DFT results

Q: What does GGA-PBEsol give for a (100) film of Ag₅Al₃ (~9 Å slab cut parallel to {103} of the tetragonal parent structure, with Pd occupying the outermost Ag sites)?
A: The mean distance to the nearest neighbour is 2.619 Å, the height between the outermost atoms is 7.981 Å and the distance from a replaced site to the nearest atom of the rest of the film is 2.471 Å.

Task: estimate the r²SCAN result for the (110) surface of ScCrO4 (I41/amd) (9.5 Å film).
Answer: mean distance to the nearest neighbour 1.748 Å, distance between the film's outermost nuclei 9.215 Å and shortest distance between two atoms 1.646 Å

Task: estimate the r²SCAN result for RuPd8 (I4/mmm) (remark: doubtful: the cells may be in different spin or electronic states, so their differences needn't come from the stated change).
Answer: mean distance to the nearest neighbour 2.744 Å, lattice constant a 8.313 Å, lattice constant c 3.913 Å and mean distance from Pd to its 12 nearest neighbours 2.772 Å

Task: estimate the HSE result for a (112̄0)-oriented trigonal LiBaInCl₆ surface (P312) (13.1-Å-thick slab).
Answer: mean distance to the nearest neighbour 2.511 Å, distance between the film's outermost nuclei 11.98 Å and shortest distance between two atoms 2.266 Å

Task: estimate the r²SCAN result for a (112̄0)-oriented rhombohedral AlNbC₂ surface (R3̄m) (7.8-Å-thick slab).
Answer: mean distance to the nearest neighbour 2.116 Å, distance between the film's outermost nuclei 6.294 Å and shortest distance between two atoms 2.041 Å

Task: estimate the GGA-PBEsol result for a (10-10) film of FeB2 (about 10 Å thick, with Ru for the outermost Fe).
Answer: mean distance to the nearest neighbour 1.847 Å, height between the outermost atoms 8.056 Å and distance from a replaced site to the nearest atom of the rest of the film 2.085 Å

Q: What does r²SCAN give for a (110)-oriented tetragonal Mo₄Cr surface (I4/m) (14.6-Å-thick slab)?
A: The mean distance to the nearest neighbour is 2.582 Å, the distance between the film's outermost nuclei is 13.19 Å and the shortest distance between two atoms is 2.394 Å.

Q: What does GGA-PBEsol give for a (100) film of ScRhPtIn (ca. 11 Å thick, outermost indium exchanged for gallium)?
A: The mean distance to the nearest neighbour is 2.643 Å, the height between the outermost atoms is 8.632 Å and the distance from a replaced site to the nearest atom of the rest of the film is 2.597 Å.

Task: estimate the HSE result for a (100)-oriented monoclinic Ba₂MgB₂S₆ surface (C2/m) (5.0-Å-thick slab).
Answer: mean distance to the nearest neighbour 2.115 Å, distance between the film's outermost nuclei 4.733 Å and shortest distance between two atoms 1.779 Å

Q: What does GGA-PBEsol give for a (110) film of VRu (about 13 Å thick, with Cu for the outermost Ru)?
A: The mean distance to the nearest neighbour is 2.527 Å, the height between the outermost atoms is 10.68 Å and the distance from a replaced site to the nearest atom of the rest of the film is 2.552 Å.

Task: estimate the HSE06+D3 result for a sheet of trigonal Y₂GeCl₂ (P3̄m1) (N = 2 layers).
Answer: mean distance to the nearest neighbour 2.819 Å, height between the outermost atoms 15.72 Å and mean spacing of the layers 9.385 Å

Q: What does HSE give for a (100)-oriented orthorhombic Zn₂AlNO₂ surface (Cmc2₁) (9.5-Å-thick slab)?
A: The mean distance to the nearest neighbour is 1.855 Å, the distance between the film's outermost nuclei is 7.630 Å and the shortest distance between two atoms is 1.783 Å.

Q: What does r²SCAN give for a (001)-oriented rock-salt yttrium antimonide surface (18.4-Å-thick slab)?
A: The mean distance to the nearest neighbour is 3.073 Å, the distance between the film's outermost nuclei is 15.73 Å and the shortest distance between two atoms is 3.009 Å.

Task: estimate the GGA-PBEsol result for a (101)-oriented ThCr2Si2-type LaCo₂P₂ surface (I4/mmm) (3.5-Å-thick slab).
Answer: mean distance to the nearest neighbour 2.288 Å, distance between the film's outermost nuclei 2.344 Å and shortest distance between two atoms 2.125 Å

Q: What does HSE give for the (110) surface of CsHgBrI2 (P21/m) (10.2 Å film)?
A: The mean distance to the nearest neighbour is 2.880 Å, the distance between the film's outermost nuclei is 8.735 Å and the shortest distance between two atoms is 2.582 Å.

Task: estimate the r²SCAN result for the (11-20) surface of YAgAl (P-6m2) (9.1 Å film).
Answer: mean distance to the nearest neighbour 2.786 Å and shortest distance between two atoms 2.620 Å

Q: What does r²SCAN give for a (101)-oriented tetragonal Nb₂Pd surface (I4/mcm) (4.0-Å-thick slab)?
A: The mean distance to the nearest neighbour is 2.485 Å, the distance between the film's outermost nuclei is 2.295 Å and the shortest distance between two atoms is 2.388 Å.

Q: What does r²SCAN give for a (100)-oriented tetragonal TiMoVO₆ surface (P4₂nm) (7.0-Å-thick slab)?
A: The mean distance to the nearest neighbour is 1.860 Å, the distance between the film's outermost nuclei is 6.894 Å and the shortest distance between two atoms is 1.794 Å.

Task: estimate the r²SCAN result for the (11-20) surface of V2RhC (R3m) (4.3 Å film).
Answer: mean distance to the nearest neighbour 2.070 Å, distance between the film's outermost nuclei 2.917 Å and shortest distance between two atoms 1.939 Å

Task: estimate the r²SCAN result for a (110)-oriented tetragonal Fe₃Co₃Ni surface (I4mm) (3.5-Å-thick slab).
Answer: mean distance to the nearest neighbour 2.424 Å, distance between the film's outermost nuclei 1.961 Å and shortest distance between two atoms 2.358 Å

Q: What does GGA-PBEsol give for a (100) film of RhPt₅ (ca. 10 Å thick, outermost platinum exchanged for iridium)?
A: The mean distance to the nearest neighbour is 2.658 Å, the height between the outermost atoms is 7.705 Å and the distance from a replaced site to the nearest atom of the rest of the film is 2.605 Å.

Q: What does r²SCAN give for a (101)-oriented tetragonal TiNb₂Ga₄ surface (I4/mmm) (8.4-Å-thick slab)?
A: The mean distance to the nearest neighbour is 2.661 Å, the distance between the film's outermost nuclei is 6.684 Å and the shortest distance between two atoms is 2.622 Å.

Q: What does HSE give for the (010) surface of Cd3HgS3Se (Cm) (6.3 Å film)?
A: The mean distance to the nearest neighbour is 2.498 Å, the distance between the film's outermost nuclei is 4.665 Å and the shortest distance between two atoms is 2.444 Å.

Task: estimate the r²SCAN result for a (001)-oriented monoclinic CaAgGa₄ surface (C2/m) (15.5-Å-thick slab).
Answer: mean distance to the nearest neighbour 2.643 Å, distance between the film's outermost nuclei 14.74 Å and shortest distance between two atoms 2.500 Å

Task: estimate the GGA-PBEsol result for a (311)-oriented L12 MnPt₃ surface (3.5-Å-thick slab).
Answer: mean distance to the nearest neighbour 2.601 Å, distance between the film's outermost nuclei 2.280 Å and shortest distance between two atoms 2.571 Å

Task: estimate the GGA-PBEsol result for a (311)-oriented L12 CrPt₃ surface (Pm3̄m) (3.5-Å-thick slab).
Answer: mean distance to the nearest neighbour 2.567 Å, distance between the film's outermost nuclei 2.211 Å and shortest distance between two atoms 2.519 Å

Q: What does HSE give for a (001)-oriented monoclinic barium indate surface (C2/m) (5.9-Å-thick slab)?
A: The mean distance to the nearest neighbour is 2.130 Å, the distance between the film's outermost nuclei is 5.085 Å and the shortest distance between two atoms is 1.989 Å.

Task: estimate the r²SCAN result for the (100) surface of RhAgTe4 (P2/m) (10.2 Å film).
Answer: mean distance to the nearest neighbour 2.657 Å, distance between the film's outermost nuclei 8.401 Å and shortest distance between two atoms 2.603 Å

Q: What does GGA-PBEsol give for a (100) film of Ca2Au2Al (about 15 Å thick (on the ordered crystal's own axes), with Cu for the outermost Au)?
A: The mean distance to the nearest neighbour is 2.715 Å, the height between the outermost atoms is 12.68 Å and the distance from a replaced site to the nearest atom of the rest of the film is 2.438 Å.

Task: estimate the r²SCAN result for a (112̄0)-oriented hexagonal Ti₂In surface (P6₃/mmc) (7.0-Å-thick slab).
Answer: mean distance to the nearest neighbour 2.786 Å, distance between the film's outermost nuclei 5.131 Å and shortest distance between two atoms 2.714 Å

Q: What does r²SCAN give for the (100) surface of CuZn2Al (Pmmn) (8.6 Å film)?
A: The mean distance to the nearest neighbour is 2.602 Å, the distance between the film's outermost nuclei is 6.755 Å and the shortest distance between two atoms is 2.574 Å.

Q: What does HSE06+D3 give for a sheet of rhombohedral magnesium telluride (R3̄m) (layer count 1)?
A: The mean distance to the nearest neighbour is 2.780 Å, the height between the outermost atoms is 3.677 Å and the lattice constant a is 4.615 Å.